Calculated properties

Formula  Symmetry  System  Theory  Remark  Result
amorphous-phase Ga2O3  -  Ga atom (neighbours O at 1.84, 1.90 and 1.94 Å; H at 1.69 Å; nearest metal Ga at 2.82 Å; 1.66 Å from the defect) at an O vacancy holding one H (charge 0; as H on metal; the missing O was bonded to 3 Ga; nearest metals Ga at 1.7 Å, Ga at 2.0 Å, Ga at 2.2 Å, Ga at 3.0 Å and Ga at 3.4 Å)  DFT (r2SCAN)  a learned potential made the glass; this form is never the stable one in HSE06  s contribution to the local spin moment in the PAW sphere 0.042 electrons; p-electron spin moment of the atom within its PAW sphere 0.042 electrons; nd↑ − nd↓ in the atom's PAW sphere 0.013 electrons
aqueous [Al(HSO4)(H2O)5]²⁺  -  octahedral, singlet, ligand bound by 1 sulfuryl O, protonated at sulfuryl O; ligand, in any protonation state: sulfate  B3LYP-D4/C-PCM with 12 explicit outer waters  a species often fell apart among outer waters  mean bond length from Al to the ligand's sulfuryl O 1.904 Å; mean Al–O(H2O) bond length 1.909 Å; number of hydrogen bonds accepted from the solute by outer-shell water molecules 10; count of accepted hydrogen bonds from outer-sphere water 1
amorphous In-Ga-Zn oxide (In:Ga:Zn = 1:1:4)  -  O atom (bonded to 1 Ga and 2 Zn at 1.83 to 1.98 Å), defect-free, quenched sample 2  r²SCAN with semicore states  such values missed their lab check; a learned potential made the glass  C_Q (e²qQ/h) of ¹⁷O -2.67 MHz
AsH3 adsorbed on Ge(100)-(2×1), with one H on each dimer atom  -  coverage 0.78 per nm², intact  r²SCAN+rVV10  -  min. nonbonded d(As···H), As in adsorbate, H in surface 2.93 Å; largest As-H bond length change upon adsorption 0.005 Å
non-crystalline In-Ga oxide of metal composition In:Ga = 3:1  -  In atom (bonded to 6 O; to 5 O without the defect; 2.66 Å from the defect) at interstitial H (charge +1; as a hydroxyl; nearest metals In at 2.5 Å, In at 2.7 Å, In at 2.7 Å, In at 2.9 Å and In at 3.2 Å)  HSE06 on r²SCAN geometries  such values missed their lab check, which had only other elements; a learned potential made the glass  indium-115 quadrupolar coupling C_Q 195 MHz
a-In–Ga–Zn–O with cation ratio In:Ga:Zn = 1:3:2  -  Zn atom (neighbours O at 1.90, 1.91 and 2.00 Å; H at 1.85 Å; nearest metal Zn at 2.74 Å; 1.66 Å from the defect) at an O vacancy holding two H (charge +1; as one H on metal and a hydroxyl; the missing O was bonded to 2 Ga and 2 Zn; nearest metals Zn at 1.7 Å, Ga at 1.9 Å, Ga at 2.3 Å, Zn at 2.5 Å and Ga at 3.4 Å)  LAK on r²SCAN geometries  not checked against measurements; a learned potential made the glass; it may ionize in a larger cell; the isotropic part lacks core polarization; this form is never the stable one in HSE06  Fermi contact term a_iso for ⁶⁷Zn 131 MHz; ⁶⁷Zn hyperfine tensor eigenvalue closest to zero 122 MHz; zinc-67 principal hyperfine parameter A of intermediate magnitude 124 MHz; ⁶⁷Zn hyperfine coupling Azz (largest-magnitude principal value) 145 MHz
a-In–Ga–Zn–O with cation ratio In:Ga:Zn = 1:1:2  -  Zn atom (neighbours O at 1.91, 1.93, 2.02 and 2.32 Å; nearest metal Zn at 3.11 Å; 4.58 Å from the defect) at an O vacancy (charge +1; the missing O was bonded to 2 Ga and 1 Zn; nearest metals Ga at 1.6 Å, Ga at 2.0 Å, Zn at 2.3 Å, Zn at 3.5 Å and Ga at 3.6 Å)  LAK on r²SCAN geometries  not checked against measurements; a learned potential made the glass; the isotropic part lacks core polarization; this form is never the stable one in HSE06  Fermi contact term a_iso for ⁶⁷Zn 7.8 MHz; ⁶⁷Zn hyperfine tensor eigenvalue closest to zero 6.8 MHz; zinc-67 principal hyperfine parameter A of intermediate magnitude 7.3 MHz; ⁶⁷Zn hyperfine coupling Azz (largest-magnitude principal value) 9.2 MHz
gaseous HfO2  -  name: hafnium dioxide  r²SCAN-D4//ωB97X-D3(BJ)  not checked against measurements  ionisation energy (vertical) 8.93 eV; E(neutral) − E(anion) with both at the neutral equilibrium geometry 2.06 eV; adiabatic electron affinity (AEA) 2.08 eV; VDE (anion) 2.21 eV
Na interstitial in amorphous SiBCN with an H content of 8%  -  EF halfway between the valence and conduction band edges  HSE06 on r²SCAN geometries  not checked against measurements; the glass is a bond-switching model; the guest binds to a flaw of the glass in some cells  lowest-energy charge state 1 e
gas-phase dissociative electron attachment e⁻ + GaMe2(acac) → GaMe(acac) + CH3⁻  -  acac: acetylacetonato  r²SCAN-D4//ωB97X-D3(BJ)  not checked against measurements  thermochemical threshold at 0 K 3.23 eV
Si3N4  -  recoiling N atom, β-Si3N4 structure, off the threefold axes, bonded to 3 Si, 182-atom cell at 0 K, kicked about 3° off [-1010], 55° from pointing at a bonded neighbour, on a line that passes 0.5 Å from the N atom 4.1 Å ahead  r²SCAN molecular dynamics  not checked against measurements; from the kinematics of one head-on collision with a free atom  E_min of H ions to transfer Ed (any surviving defect) 65.5 eV; E_min of He ions to transfer Ed (any surviving defect) 23.7 eV; E_min of B ions to transfer Ed (any surviving defect) 16.7 eV; E_min of F ions to transfer Ed (any surviving defect) 16.8 eV; E_min of Ar ions to transfer Ed (any surviving defect) 21.3 eV; E_min of As ions to transfer Ed (any surviving defect) 30.9 eV
a-InGaZnO_x (In:Ga:Zn = 1:4:1)  -  -  hybrid DFT (HSE06)  a learned potential made the glass  valence band maximum (VBM) composition, In part 1 %; valence band maximum (VBM) composition, Ga part 3 %; valence band maximum (VBM) composition, Zn part 10 %; valence band maximum (VBM) composition, O part 86 %
H interstitial in amorphous Ga-Zn-O (Ga:Zn = 5:1)  -  averaged across sites  HSE06 (relaxed in HSE06)  a learned potential made the glass; not checked against measurements; some of its traps are shallow in r2SCAN, and may ionise in a larger cell  E(OH beside 2 trapped e⁻) − E(hydride) at charge -1 -0.11 eV
Mo on W's site in amorphous W64B20N16  -  mean over sites  DFT (r2SCAN)  not checked against measurements; a learned potential made the glass; sites were chosen for an easy hop of the host's atom  binding energy to a neighboring W vacancy (positive = attractive) 0.03 eV; vacancy-mediated migration barrier into an adjacent W vacancy 0.74 eV; difference in vacancy-mediated diffusion activation energy from W self-diffusion, taken as barrier difference less vacancy binding energy -0.17 eV
a free-standing (-111) film of 6 cation layers cut from monoclinic (P21/c) HfO2  -  bare, doped with 1 Ca for Hf and 1 O vacancy per 44 Å² cell, dopants in the second cation layer  PBEsol on r²SCAN+rVV10 geometries  the same calculation in r2SCAN+rVV10 missed its lab check  segregation energy from the film's middle (negative if favorable) -0.355 eV per Ca
amorphous In-Ga-Zn oxide (In:Ga:Zn = 3:2:1)  -  O vacancy holding one H (charge 0; as H on metal; the missing O was bonded to 1 In, 1 Ga and 1 Zn; nearest metals Ga at 1.9 Å, In at 2.0 Å, Zn at 2.3 Å, In at 2.8 Å and Ga at 3.0 Å)  hybrid DFT (HSE06)  not checked against measurements; a learned potential made the glass; it may ionize in a larger cell  ΔE vs. the mean of the q+1 and q−1 charge states (state q never stable if ΔE > 0) 0.78 eV
the gas-phase dissociation Ga(tBu)3 → Ga(tBu)2 + tBu  -  -  ωB97M-V//ωB97X-D3(BJ)  not checked against measurements  bond dissociation energy at 0 K 2.56 eV
Rh-terminated CsCl-type RhAl(100) with a flat, clean surface  -  primitive surface cell  DFT (r2SCAN)  not checked against measurements  interband reflection probability of electrons 0.01
β-CSi  -  Pd at an interstitial site (Pd(i))  hybrid DFT (HSE06)  a lower state may be missing; a further charge may be stable; this method missed its lab check  maximum stable charge state, q_max 2 e; lowest stable defect charge state 0.00 e
TiSi2  Cmcm  antisite disorder, long-range order parameter 0.50, where 1 is ordered and 0 random, atoms at rest, averaged over directions  r²SCAN + Kubo-Greenwood on PBEsol geometries  not checked against measurements; the lattice partly rebuilt itself on relaxing; a cell changed shape, which a film might not allow  residual (zero-temperature) resistivity 156 μΩ cm
Ge3I5La6  C2/m, no. 12  r²SCAN geometry, b < c < a setting  hybrid DFT (HSE06)  without dispersion, so weakly bound layers or chains may lie too far apart  resistivity times electron mean free path (same λ for all states, from the directional mean of the conductivity) 73.5 ×10⁻¹⁶ Ω m²
model SiOCH: methylated a-SiO2, 2.8 Si-CH3 nm⁻², 1.4 OH nm⁻²  -  reaction [C2H3O2]* + RuCp2 → C5H5* + [C2H3O2]Ru(C5H5) (RuCp2 = bis(cyclopentadienyl)ruthenium) at a full inhibitor layer of acetic acid (bound by AcOH + OH* → C2H3O2* + H2O; 0.7 per nm²), 1.45 nm² slab cell, gas phase at 10 Pa  transition-state theory on ωB97M-V//r²SCAN+rVV10  not checked against measurements; a higher saddle may lie on the way; from a constrained structure, not a true saddle; one patch of a glass that a learned potential made; the slab may have a lower form; with estimated vibrations  log10 of the rate constant from the adsorbed state in s⁻¹ at 250 °C -23.7
adsorbate-free MgO(100)  -  recoil ejection of O from the surface, outward normal impulse on an outermost oxygen atom bound to the surface via 5 magnesium neighbors, 1.41 nm² simulation cell at 0 K  DFT (r2SCAN)  -  mean length of its O-Mg bonds to the surface (before the kick) 2.10 Å; QTAIM charge of the kicked O atom prior to the kick -1.67 e; average Bader charge on the bonded Mg neighbours prior to recoil 1.67 e
vacant O site near the boundary between non-crystalline SiO2 and non-crystalline InGaZnO4 (model 2)  -  1.8 Å into the amorphous SiO2 from interface 2, total charge 0, reaction: the O vacancy + H2 → 2 H on its cations  RPBE  one path at one site in one model; not checked against measurements  energy of the initial state with respect to the neutral site plus free H2 0.22 eV; energy at the top of the minimum-energy path relative to the unreacted neutral site and isolated H2 2.18 eV; formation energy of the final state from the neutral site and gas-phase H2 0.61 eV
Cu(111) (clean surface)  -  I atom (in H2ISi; bonded to Si, and to 3 Cu of the surface) of reacted SiH2I2 (split into H2ISi (on Cu) and I (on Cu)), adsorbed at a surface density of 1.14 × 10¹⁴ per cm²  r²SCAN ΔSCF on r²SCAN+rVV10 geometries  not checked against measurements; other products may be lower  BE(I 3d5/2) + Φ(adsorbate-free surface) − BE(I 3d5/2, I bonded to Si in SiH2I2 gas) -1.97 eV; I 3d5/2 binding-energy shift excluding final-state relaxation, relative to I bound to Si in gaseous SiH2I2 and aligned to the vacuum level by adding the adsorbate-free work function 1.09 eV; I 3d5/2 final-state shift (screening part only) vs. Si-bonded I in SiH2I2(g), after adding the adsorbate-free surface work function -3.06 eV
H2O2-induced Zr–N bond breaking without O–O dissociation at an oxidized zirconium nitride surface in water (cluster model: Zr(OH)3-NHZr(OH)3)  -  explicit solvation by 3 further H2O, 1 mol dm⁻³ etchant, mechanism in which the metal first coordinates the new ligand  PBE0-D3(BJ)/SMD//B3LYP-D4  this method missed its lab check; in ωB97M-V/SMD it lies below a neighboring minimum, so is no barrier from that side; includes the metal's uptake of water; the metal may hold too few waters; forms with a further bridge, which can be much lower, were left out  Gibbs free energy of TS3 (Zr–O bond formation with H transfer) relative to the separated reactants at 25 °C -141.7 kJ mol⁻¹
the reaction CH3CH2CHC* → CH2CH2CHC* + H* on Ru(0001)  -  -  r²SCAN+rVV10//rev-vdW-DF2  not checked against measurements  reaction energy with each species adsorbed separately -0.23 eV
H interstitial in amorphous In-Ga-Zn-O (In:Ga:Zn = 5:1:6)  -  -  HISS  a learned potential made the glass; not checked against measurements; only 8 of 28 sites gave a value; in r2SCAN it would probably ionise first at some sites; a larger cell would probably lower r2SCAN's barrier at most sites  standard deviation over sites of the lowest single-hop barrier, charge -1, from H on metal to a hydroxyl 0.27 eV
Si adatom on the Lu/Si-terminated (001) surface of CrB-type LuSi  -  ideal truncation of the bulk crystal  DFT (PBEsol)  the same calculation in r2SCAN missed its lab check on pure metals' adatoms; this ideal face wouldn't be stable in equilibrium  barrier height for migration along the [100] direction 1.49 eV; energy barrier to migration at right angles to [100] 1.98 eV
free pair of neutral zirconium and rhodium atoms  -  lowest-energy spin-unrestricted solution found  scalar-relativistic Hartree-Fock  unlike r2SCAN's  number of excess majority-spin electrons at a distance of 0.35 Å 3; number of excess majority-spin electrons at a distance of 0.45 Å 1; number of excess majority-spin electrons at a distance of 1.2 Å 3
Rh2Si (101)  Pnma, no. 62  outer planes as cut: Rh/Rh/Rh/Si at depths of 0.0/0.2/0.4/0.7 Å, number 2 by rising energy of 2 such terminations, which differ deeper down, axes: 5.5 × 3.9 × 7.4 Å  RPBE//rev-vdW-DF2  not checked against measurements  surface energy per unit area (at mid-range chemical potentials) 2.31 J m⁻²
the gas-phase dissociative ionization e⁻ + Hf(OMe)4(OH2) → Hf(OMe)3(OH2) + OCH3⁺ (rearranged) + 2 e⁻  -  -  r²SCAN-D4//ωB97X-D3(BJ)  not checked against measurements  thermochemical threshold at 0 K 12.36 eV